[rev-vdW-DF2] PdSe₃Si in C2/m, uniaxial [100] strain of +2%, laterally clamped: hole mass (harmonic mean over directions) = 1.348 m_e, energy relative to the unstrained cell = 0.757 meV/atom, uniaxial stress, positive in tension = 0.543 GPa
[OFR2] CrCs₂F₄ in I4/mmm (remark: not the ground state; doubtful): hole mass (harmonic mean over directions) = 3.573 m_e
[PBEsol] PtN2 in Pa-3, -1.6% biaxial strain in the (001) plane (remark: doubtful): hole mass (harmonic mean over directions) = 0.271 m_e
[r2SCAN] Ca₂GaNbO₆ in I4/m (remark: doubtful: two programs disagree under PBEsol): hole mass (harmonic mean over directions) = 2.035 m_e
[vdW-DF2] AgF₅Mg₂ in Cmcm (remark: doubtful): hole mass (harmonic mean over directions) = 4.878 m_e
[LDA] C₂₂F₁₄ in P2₁/c: hole mass (harmonic mean over directions) = 3.027 m_e
[MGGAC] O₉Si₄Sn in C2: hole mass (harmonic mean over directions) = 2.635 m_e
[HSE06+D3] C12H4F4Cl2Se2 in P-1, -1.5% uniaxial strain along [010], other dimensions held (remark: doubtful): hole mass (harmonic mean over directions) = 1.057 m_e
[optB88-vdW] SnSeO5 in C2/c (remark: doubtful): hole mass (harmonic mean over directions) = 3.237 m_e
[TASK] F₆MnTc in Fm3̄m, ferromagnetic (remark: doubtful): hole mass (harmonic mean over directions) = 1.293 m_e
[PBEsol] ferroelectric LiO₃Ta, +2% uniaxial strain parallel to [11̄00] (remark: doubtful): hole mass (harmonic mean over directions) = 1.998 m_e
[PBEsol] TlKS in Pnma: hole mass (harmonic mean over directions) = 2.326 m_e, shear modulus (Hill average) = 6.81 GPa, Young's modulus (Hill average) = 17.72 GPa, Poisson's ratio (Hill average) = 0.302, longitudinal speed of sound in a polycrystal = 2.137 km/s
[LAK] AlN in F4̄3m, P = 9 GPa (remark: doubtful): hole mass (harmonic mean over directions) = 0.730 m_e
[r2SCAN] rock-salt BaO in Fm3̄m: hole mass (harmonic mean over directions) = 1.014 m_e
[r2SCAN] AlAsGa₂Se₃ in Cm: hole mass (harmonic mean over directions) = 0.743 m_e
[r²SCAN+rVV10] ordered Bi₂S₀.₅Se₀.₅Te₂ in R3m: hole mass (harmonic mean over directions) = 0.242 m_e
[r2SCAN] AuBr₂CsI in I4/mmm: hole mass (harmonic mean over directions) = 0.268 m_e, shear modulus (Hill average) = 4.17 GPa, Young's modulus (Hill average) = 11.25 GPa, elastic constant C11 = 23.72 GPa, elastic constant C12 = 11.61 GPa, elastic constant C13 = 2.33 GPa
[r2SCAN] AlBBaF₂O₃ in P6₃/m, P = 8 GPa (remark: doubtful): hole mass (harmonic mean over directions) = 5.268 m_e
[TASK] ordered Rb₀.₅Cs₀.₅AgTe in P3̄m1: hole mass (harmonic mean over directions) = 0.235 m_e
[MS-PBEl] Pt₂Se₆Zr in P3̄1m (remark: doubtful): hole mass (harmonic mean over directions) = 0.604 m_e
[r2SCAN] Ca2AuO2Cl in R-3m, +2% biaxial strain in the (0001) plane (remark: doubtful): hole mass (harmonic mean over directions) = 7.094 m_e
[PBEsol] scheelite-type KO₄Tc, +1.6% biaxial (001) strain at constant perpendicular cell length (remark: doubtful): hole mass (harmonic mean over directions) = 5.692 m_e
[PBEsol] BaCuInS₃ in Cmcm (remark: doubtful): hole mass (harmonic mean over directions) = 0.746 m_e
[PBEsol] HfO₄Sn in P4̄m2: hole mass (harmonic mean over directions) = 1.707 m_e
[TM] ordered Cs₂AuAs₀.₅P₀.₅ in Amm2: hole mass (harmonic mean over directions) = 0.873 m_e
[rev-vdW-DF2] ordered MoSSe₀.₅Te₀.₅ in P3m1, -3% biaxial (0001) strain at constant perpendicular cell length: hole mass (harmonic mean over directions) = 1.476 m_e, energy relative to the unstrained cell = 28.52 meV/atom, mean in-plane stress, positive in tension = -7.872 GPa
[mBJ] Be₂Cd₃SSe₄ in I4̄m2: hole mass (harmonic mean over directions) = 0.509 m_e
[PBEsol] Ge3Sn2S3Te2 in Cm (remark: doubtful: the gap is so narrow that the bands may be inverted): hole mass (harmonic mean over directions) = 0.257 m_e
[r²SCAN+rVV10] C₂H₉N₄O₄Bi in Cc: hole mass (harmonic mean over directions) = 3.018 m_e
[PBEsol] Ca3V2O8 in C2/m, -1.5% uniaxial strain along [010]: hole mass (harmonic mean over directions) = 2.281 m_e, energy relative to the unstrained cell = 1.080 meV/atom, uniaxial stress, positive in tension = -1.728 GPa
[PBEsol] BrCl₃GaNa in Cm, -3.6% uniaxial strain parallel to [010] (remark: doubtful): hole mass (harmonic mean over directions) = 1.862 m_e
[r2SCAN] Cd₃PbS₄ in Pm, (001) biaxial strain, ε = +1.5%: hole mass (harmonic mean over directions) = 0.889 m_e, energy relative to the unstrained cell = 2.297 meV/atom, mean in-plane stress, positive in tension = 0.966 GPa